Calculated properties

Within LAK on r2SCAN geometries, an In atom (neighbours O at 2.08, 2.11, 2.12, 2.18 and 2.21 Å; nearest metal Ga at 3.05 Å; 4.46 Å from the defect) at an O vacancy holding one H (charge 0; as H on metal; the missing O was bonded to 1 In, 1 Ga and 1 Zn; nearest metals Ga at 1.9 Å, Zn at 1.9 Å, In at 2.5 Å, Ga at 2.6 Å and In at 2.9 Å) in am-InGaZnO4 (remark: not checked against measurements; a learned potential made the glass; it may ionize in a larger cell; the isotropic part lacks core polarization; this form is never the stable one in HSE06) is found to have a ¹¹⁵In isotropic hyperfine coupling constant of 92.0 MHz, a smallest-magnitude principal value of the ¹¹⁵In hyperfine tensor of 89.0 MHz, a principal value of A(¹¹⁵In) with the second-largest magnitude of 89.0 MHz and a principal hyperfine parameter A_ii of ¹¹⁵In (largest in magnitude) of 98.0 MHz.
Within r²SCAN, an In atom (neighbours O at 2.07, 2.09, 2.12, 2.27 and 2.28 Å; nearest metal Ga at 2.97 Å; 3.85 Å from the defect) at an O vacancy holding one H (charge 0; as H on metal; the missing O was bonded to 1 In and 2 Ga; nearest metals Ga at 1.7 Å, In at 2.2 Å, Ga at 2.9 Å, Ga at 3.2 Å and Ga at 3.6 Å) in amorphous phase of In-Ga-Zn-O with 1:4:1 cation stoichiometry (remark: not checked against measurements; a learned potential made the glass; it may ionize in a larger cell; this method's Ga and In couplings were 30 to 70% too small in two measured radicals; the isotropic part lacks core polarization; this form is never the stable one in HSE06) is found to have a ¹¹⁵In isotropic hyperfine coupling constant of 120 MHz, a smallest-magnitude principal value of the ¹¹⁵In hyperfine tensor of 120 MHz, a principal value of A(¹¹⁵In) with the second-largest magnitude of 120 MHz and a principal hyperfine parameter A_ii of ¹¹⁵In (largest in magnitude) of 120 MHz.
An In atom (neighbours O at 2.05, 2.11, 2.13, 2.22 and 2.24 Å; nearest metal Zn at 3.06 Å; 4.64 Å from the defect) at an O vacancy with one H 2.7 Å away (charge 0; as H on metal; the missing O was bonded to 1 In and 3 Zn; the metals nearest to the vacant site are Zn at 1.8 Å, Zn at 1.9 Å, Zn at 1.9 Å, In at 2.6 Å and In at 2.9 Å) in amorphous InZnO_x (In/Zn = 1/2) was studied in HSE06 on r2SCAN geometries (remark: not checked against measurements; a learned potential made the glass; it may ionize in a larger cell; this method's Ga and In couplings were 30 to 70% too small in two measured radicals; the isotropic part lacks core polarization; this form is never the stable one in HSE06), where its ¹¹⁵In isotropic hyperfine coupling constant equals 104 MHz, its smallest-magnitude principal value of the ¹¹⁵In hyperfine tensor equals 103 MHz, its principal value of A(¹¹⁵In) with the second-largest magnitude equals 104 MHz and its principal hyperfine parameter A_ii of ¹¹⁵In (largest in magnitude) equals 106 MHz.